## the reaction CH3O* → CH3* + O* on Si-terminated NbSi2(10-12)
harmonic transition-state theory on RPBE//rev-vdW-DF2 results
remark: a structure isn't fully relaxed; the surface itself rearranges
log10 k_fwd (s⁻¹) at 200 °C: -1.1
log10 k_fwd (s⁻¹) at 300 °C: 1.5
log10 k_fwd (s⁻¹) at 400 °C: 3.3

## a-Ta₂O₅ with an OH site density of 4.7 sites/nm², HfCl4 adsorbed on a full inhibitor layer of butanethiol (bound by BuSH + OH* → C4H9S* + H2O; 3.1 per nm²), less one molecule per cell,, 1.27 nm² cell, gas at 10 Pa
transition-state theory on HSE06-D3(BJ)//r²SCAN+rVV10 results
remark: not checked against measurements; one patch of a glass that a learned potential made; the slab has a lower form; with estimated vibrations
log10 of the equilibrium fractional coverage by the intact molecule at 250 °C, ignoring reactions: 0.0

## 3C-silicon carbide, Ba incorporated on the Si sublattice (BaSi), with the pure elements as reservoirs
r²SCAN with HSE06 band edges results
remark: not converged with the cell's size; not checked against measurements
E_form (E_F at midgap): 9.23 eV
favored charge state for the Fermi level at the gap center: 1 e

## freestanding HfO₂ membrane with (101) faces and 12 cation layers, derived from the polar oIII polymorph (Pca2_1), polar axis c, 1×2 cell, with 1 × (O²⁻ added on the positive face and O²⁻ taken off on the negative face) per 73 Å² cell
one-shot HSE06 on r²SCAN+rVV10 orbitals and geometries results
remark: this method missed its lab check; the k-mesh can miss a band edge
IE from the bulk valence band edge (P⁺ face): 8.01 eV
ionisation energy from the bulk band edge (polarisation's negative face): 7.18 eV

## slab model of the orthorhombic Pbcn Hf₀.₅Zr₀.₅O₂ (111) surface (free-standing, 5 cation layers), indexed on a 4.9 × 5.7 × 5.2 Å cell, Hf and Zr in alternate planes, bare
r²SCAN+rVV10 results
remark: not checked against measurements; it may have no barrier to the lower form; only metastable
average bond length in cation layer 1 from the surface with the higher vacuum level: 2.052 Å
average bond length in cation layer 2 from the surface with the higher vacuum level: 2.088 Å
average bond length in cation layer 3 from the surface with the higher vacuum level: 2.086 Å
average bond length in cation layer 4 from the surface with the higher vacuum level: 2.088 Å
average bond length in cation layer 5 from the surface with the higher vacuum level: 2.057 Å

## isolated neutral Al–Ag diatomic system, lowest electronic state found, relative to the separate atoms
scalar-relativistic CCSD(T) results
remark: not checked against measurements
interatomic potential at 0.5 Å: 1157.8 eV
interatomic potential at 0.6 Å: 660.6 eV
interatomic potential at 0.7 Å: 403.0 eV
interatomic potential at 0.8 Å: 256.2 eV
interatomic potential at 0.9 Å: 162.7 eV
interatomic potential at 1 Å: 101.4 eV

## InGaZnO₄ in the amorphous state, O atom (bonded to 3 In; to 4 In without the defect; 2.78 Å from the defect) at interstitial H (charge -1; as a hydroxyl; nearest metals Ga at 2.3 Å, Ga at 2.5 Å, Zn at 2.8 Å, In at 2.9 Å and In at 3.0 Å)
r2SCAN meta-GGA results
remark: such values missed their lab check; a learned potential made the glass; it may ionize in a larger cell; metals trap two of the electrons, and in HSE06 such forms are almost never as stable as charge +1; includes a lasting rearrangement of the glass
C_Q (e²qQ/h) of ¹⁷O: 4.14 MHz
electric field gradient asymmetry parameter: 0.13

## Y-substituted rutile TiO₂ (8-f.u. supercell, 2 Y_Ti, 1 oxygen vacancy), lowest arrangement found, (110) film clamped to the lattice of SnO2, space group Imm2
DD-PBE0 on r²SCAN+rVV10 geometries results
remark: not checked against measurements; for one orientation of the dopants
calculated E_gap: 4.17 eV